Calculated properties

Hg2SeTe (Pmc21), (110) surface, 11.6 Å film / PBE+D3(BJ) / surface energy per unit area: 0.24 J m⁻²
AgInSTe (R3m), (11-20) surface, 4.0 Å film / PBEsol / surface energy per unit area: 0.17 J m⁻²
In3AsSb2 (P3m1), (11-20) surface, 4.5 Å film / PBE (remark: doubtful: it includes the strain energy of another functional's geometry) / surface energy per unit area: 0.31 J m⁻²
InLiO (P4/mmm), (110) surface, 4.3 Å film / PBE / surface energy per unit area: 0.45 J m⁻²
hexagonal lanthanum chloride(0001) surface, 6.5 Å film / PET-OMat-S (machine-learned potential) / surface energy per unit area: 0.34 J m⁻²
Ni2GeSi (Pmc21), (010) surface, 5.6 Å film / optB86b-vdW (remark: doubtful: it includes the strain energy of another functional's geometry) / surface energy per unit area: 2.19 J m⁻²
CSi3(11-20) surface (R3m, no. 160), 5.1 Å film / PBE+D3 (remark: doubtful: it includes the strain energy of another functional's geometry) / surface energy per unit area: 1.20 J m⁻²
Cu5Au(001) surface (P2/m, no. 10), 6.4 Å film / EAM (force field) / surface energy per unit area: 1.31 J m⁻²
indium antimonide-I(110) surface, 18.2 Å film / LDA / surface energy per unit area: 0.52 J m⁻²
zinc-blende indium bismuthide(110) surface, 19.4 Å film / RPBE (remark: doubtful: it includes the strain energy of another functional's geometry) / surface energy per unit area: 0.17 J m⁻²
In2SbBi(010) surface (P21/m, no. 11), 7.2 Å film / SevenNet-l3i5 (machine-learned potential) / surface energy per unit area: 0.37 J m⁻²
Mo2W(010) surface (Fmmm, no. 69), 9.0 Å film / PBE / surface energy per unit area: 2.94 J m⁻²
Al2Ga3AsSb4(010) surface (Cm, no. 8), 6.4 Å film / PET-OMAD-S (machine-learned potential) / surface energy per unit area: 0.57 J m⁻²
NaCl-type indium phosphide(001) surface, 5.5 Å film / PBEsol (remark: doubtful: it includes the strain energy of another functional's geometry) / surface energy per unit area: 0.50 J m⁻²; vs experiment: InP (F-43m): surface energy 0.86 J/m² (single crystal, (110) face, indentation bend fracture)
magnesium metavanadate(010) surface (C2/m, no. 12), 5.2 Å film / PBEsol / surface energy per unit area: 0.41 J m⁻²
Al5PAs4 (I-4), (100) surface, 17.8 Å film / r²SCAN (remark: doubtful: it includes the strain energy of another functional's geometry) / surface energy per unit area: 1.61 J m⁻²
Sn2SSe(100) surface (Pmn21, no. 31), 8.2 Å film / MACE-MPA-0 (machine-learned potential) / surface energy per unit area: 0.28 J m⁻²
EuGe2-type calcium disilicide(11-20) surface (P-3m1, no. 164), 11.6 Å film / MACE-MPA-0 (machine-learned potential) / surface energy per unit area: 0.80 J m⁻²
breithauptite (nickel antimonide) (P63/mmc, no. 194), (11-20) surface plane, 3.9 Å film / r2SCAN+rVV10 (remark: doubtful: it includes the strain energy of another functional's geometry) / surface energy per unit area: 0.99 J m⁻²
AlGaInP3(010) surface (Imm2, no. 44), 6.0 Å film / PBEsol (remark: doubtful: it includes the strain energy of another functional's geometry) / surface energy per unit area: 0.89 J m⁻²
HfNiSi (F-43m), (110) surface, 6.1 Å film / rev-vdW-DF2 (remark: doubtful: it includes the strain energy of another functional's geometry) / surface energy per unit area: 2.60 J m⁻²
MoNbAs2(100) surface (Imm2, no. 44), 5.0 Å film / LDA / surface energy per unit area: 1.91 J m⁻²
La2YScO6 (Cm), (010) surface, 7.5 Å film / r2SCAN+D3(BJ)+SOC (remark: doubtful: it includes the strain energy of another functional's geometry) / surface energy per unit area: 1.15 J m⁻²
zinc silicon nitride(11-20) surface (R3m, no. 160), 4.6 Å film / PBEsol / surface energy per unit area: 1.54 J m⁻²
TiWGa6 (C2/m), (010) surface, 3.8 Å film / r²SCAN (remark: doubtful: it includes the strain energy of another functional's geometry) / surface energy per unit area: 1.49 J m⁻²
Ti2ZrN3(010) surface (Immm, no. 71), 4.4 Å film / r²SCAN (remark: doubtful: it includes the strain energy of another functional's geometry) / surface energy per unit area: 1.51 J m⁻²
Pb5Se3Te2 (C2/m), (100) surface, 6.4 Å film / LDA (remark: doubtful: it includes the strain energy of another functional's geometry) / surface energy per unit area: 0.57 J m⁻²
clinoenstatite-type magnesium metagermanate(001) surface, 7.7 Å film / MACE-MPA-0 (machine-learned potential) / surface energy per unit area: 1.21 J m⁻²
alpha-cadmium sulfate(100) surface, 16.3 Å film / PBE (remark: doubtful: it includes the strain energy of another functional's geometry) / surface energy per unit area: 0.31 J m⁻²
platinum(110) surface (Fm-3m, no. 225), 9.7 Å film / r²SCAN / surface energy per unit area: 2.05 J m⁻²; vs experiment: Pt (Fm-3m): mean surface energy 2.28 J/m² (polycrystal)
B20 cobalt monogermanide(001) surface, 9.3 Å film / PBE / surface energy per unit area: 1.29 J m⁻²
Sn2CuAu(010) surface (Pnnm, no. 58), 10.9 Å film / PBE+D3 / surface energy per unit area: 0.95 J m⁻²